InSiP3 in Pnma, p-type carriers by r2SCAN with spin–orbit coupling (remark: The undoped crystal's own electrons and holes change the coefficient by 10 μV/K or more up to 10¹⁸ per cm³ at 300 K, up to 10¹⁹ at 600 K and up to 10²⁰ at 900 K, and the second set's often at heavier doping and lower temperature too. Those values, of which some even have their sign reversed, hang on the gap, and on giving electrons and holes the same relaxation time. r2SCAN usually makes a gap too narrow. HSE06 gives these bands a gap of 0.50 eV) -> Seebeck coefficient α for a doping density of 1e+18/cm³ at 600 K -28 μV/K, Seebeck coefficient α for a doping density of 1e+19/cm³ at 600 K 101 μV/K, Seebeck coefficient α for a doping density of 1e+20/cm³ at 600 K 153 μV/K
Mg3HgO4 in Cmmm, electrons by HSE06 with spin–orbit coupling -> Seebeck coefficient α for a doping density of 1e+18/cm³ at 600 K -417 μV/K, Seebeck coefficient α for a doping density of 1e+19/cm³ at 600 K -226 μV/K, Seebeck coefficient α for a doping density of 1e+20/cm³ at 600 K -78 μV/K
CdGaSbSe in R3m, electron transport by r2SCAN with spin–orbit coupling (remark: The undoped crystal's own electrons and holes change the coefficient by 10 μV/K or more up to 10¹⁸ per cm³ at 900 K, and the second set's often at heavier doping and lower temperature too. Those values hang on the gap, and on giving electrons and holes the same relaxation time. r2SCAN usually makes a gap too narrow. HSE06 gives these bands a gap of 0.74 eV) -> Seebeck coefficient α for a doping density of 1e+18/cm³ at 600 K -244 μV/K, Seebeck coefficient α for a doping density of 1e+19/cm³ at 600 K -103 μV/K
tetragonal YSF, p-type carriers by HSE06 with spin–orbit coupling -> Seebeck coefficient α for a doping density of 1e+18/cm³ at 600 K 632 μV/K, Seebeck coefficient α for a doping density of 1e+19/cm³ at 600 K 435 μV/K, Seebeck coefficient α for a doping density of 1e+20/cm³ at 600 K 246 μV/K, Seebeck coefficient α for a doping density of 1e+21/cm³ at 600 K 99 μV/K
Ba2SrF6 in Immm, p-type carriers by HSE06 with spin–orbit coupling (remark: The holes are so heavy that they may hop rather than move in bands, which the calculation assumes) -> Seebeck coefficient α for a doping density of 1e+18/cm³ at 600 K 873 μV/K, Seebeck coefficient α for a doping density of 1e+19/cm³ at 600 K 675 μV/K, Seebeck coefficient α for a doping density of 1e+20/cm³ at 600 K 477 μV/K, Seebeck coefficient α for a doping density of 1e+21/cm³ at 600 K 278 μV/K
K2ZnSb(SH)S3 in P-1, electron transport by r2SCAN with spin–orbit coupling -> Seebeck coefficient α for a doping density of 1e+18/cm³ at 600 K -677 μV/K, Seebeck coefficient α for a doping density of 1e+19/cm³ at 600 K -479 μV/K, Seebeck coefficient α for a doping density of 1e+20/cm³ at 600 K -286 μV/K, Seebeck coefficient α for a doping density of 1e+21/cm³ at 600 K -108 μV/K
ZnAlF5 in Immm, electron transport by r2SCAN with spin–orbit coupling -> Seebeck coefficient α for a doping density of 1e+18/cm³ at 600 K -511 μV/K, Seebeck coefficient α for a doping density of 1e+19/cm³ at 600 K -315 μV/K, Seebeck coefficient α for a doping density of 1e+20/cm³ at 600 K -137 μV/K
YSc5N6 in C2/m, holes by r2SCAN with spin–orbit coupling (remark: The undoped crystal's own electrons and holes change the coefficient by 10 μV/K or more up to 10¹⁹ per cm³ at 600 K and up to 10²⁰ at 900 K, and the second set's often at heavier doping and lower temperature too. Those values, of which some even have their sign reversed, hang on the gap, and on giving electrons and holes the same relaxation time. r2SCAN usually makes a gap too narrow. HSE06 gives these bands a gap of 0.94 eV) -> Seebeck coefficient α for a doping density of 1e+18/cm³ at 600 K 8 μV/K, Seebeck coefficient α for a doping density of 1e+19/cm³ at 600 K 356 μV/K, Seebeck coefficient α for a doping density of 1e+20/cm³ at 600 K 207 μV/K, Seebeck coefficient α for a doping density of 1e+21/cm³ at 600 K 70 μV/K
Sr(OH)I in Pnma, electron transport by r2SCAN with spin–orbit coupling -> Seebeck coefficient α for a doping density of 1e+18/cm³ at 600 K -439 μV/K, Seebeck coefficient α for a doping density of 1e+19/cm³ at 600 K -246 μV/K, Seebeck coefficient α for a doping density of 1e+20/cm³ at 600 K -92 μV/K
Na2YbCdSb2 in Pmc21, electron transport by HSE06 with spin–orbit coupling -> Seebeck coefficient α for a doping density of 1e+18/cm³ at 600 K -550 μV/K, Seebeck coefficient α for a doping density of 1e+19/cm³ at 600 K -360 μV/K, Seebeck coefficient α for a doping density of 1e+20/cm³ at 600 K -180 μV/K, Seebeck coefficient α for a doping density of 1e+21/cm³ at 600 K -74 μV/K
LaCuMgSe3 in P21/m, electron transport by r2SCAN with spin–orbit coupling (remark: The undoped crystal's own electrons and holes change the coefficient by 10 μV/K or more up to 10¹⁸ per cm³ at 900 K, and the second set's often at heavier doping and lower temperature too. Those values hang on the gap, and on giving electrons and holes the same relaxation time. r2SCAN usually makes a gap too narrow. HSE06 gives these bands a gap of 1.49 eV) -> Seebeck coefficient α for a doping density of 1e+18/cm³ at 600 K -515 μV/K, Seebeck coefficient α for a doping density of 1e+19/cm³ at 600 K -319 μV/K, Seebeck coefficient α for a doping density of 1e+20/cm³ at 600 K -141 μV/K, Seebeck coefficient α for a doping density of 1e+21/cm³ at 600 K -50 μV/K
Rb2Pb(SeO4)2 in R-3m, electron transport by HSE06 with spin–orbit coupling -> Seebeck coefficient α for a doping density of 1e+18/cm³ at 600 K -603 μV/K, Seebeck coefficient α for a doping density of 1e+19/cm³ at 600 K -406 μV/K, Seebeck coefficient α for a doping density of 1e+20/cm³ at 600 K -219 μV/K, Seebeck coefficient α for a doping density of 1e+21/cm³ at 600 K -85 μV/K
Rb2TiF6 in P63mc, p-type carriers by r2SCAN with spin–orbit coupling (remark: The holes are so heavy that they may hop rather than move in bands, which the calculation assumes) -> Seebeck coefficient α for a doping density of 1e+18/cm³ at 600 K 914 μV/K, Seebeck coefficient α for a doping density of 1e+19/cm³ at 600 K 716 μV/K, Seebeck coefficient α for a doping density of 1e+20/cm³ at 600 K 517 μV/K, Seebeck coefficient α for a doping density of 1e+21/cm³ at 600 K 318 μV/K
Ag2Ti4O9 in C2/m, electrons by r2SCAN with spin–orbit coupling -> Seebeck coefficient α for a doping density of 1e+18/cm³ at 600 K -694 μV/K, Seebeck coefficient α for a doping density of 1e+19/cm³ at 600 K -496 μV/K, Seebeck coefficient α for a doping density of 1e+20/cm³ at 600 K -296 μV/K, Seebeck coefficient α for a doping density of 1e+21/cm³ at 600 K -89 μV/K
BaNpO4(OH)·H2O in P-1, p-type carriers by r2SCAN with spin–orbit coupling (remark: The undoped crystal's own electrons and holes change the coefficient by 10 μV/K or more up to 10¹⁸ per cm³ at 900 K, and the second set's often at heavier doping and lower temperature too. Those values hang on the gap, and on giving electrons and holes the same relaxation time. r2SCAN usually makes a gap too narrow. HSE06 gives these bands a gap of 3.18 eV; The holes are so heavy that they may hop rather than move in bands, which the calculation assumes) -> Seebeck coefficient α for a doping density of 1e+18/cm³ at 600 K 735 μV/K, Seebeck coefficient α for a doping density of 1e+19/cm³ at 600 K 537 μV/K, Seebeck coefficient α for a doping density of 1e+20/cm³ at 600 K 339 μV/K, Seebeck coefficient α for a doping density of 1e+21/cm³ at 600 K 141 μV/K
GaSnF4 in C2/m, p-type carriers by r2SCAN with spin–orbit coupling -> Seebeck coefficient α for a doping density of 1e+18/cm³ at 600 K 784 μV/K, Seebeck coefficient α for a doping density of 1e+19/cm³ at 600 K 585 μV/K, Seebeck coefficient α for a doping density of 1e+20/cm³ at 600 K 386 μV/K, Seebeck coefficient α for a doping density of 1e+21/cm³ at 600 K 186 μV/K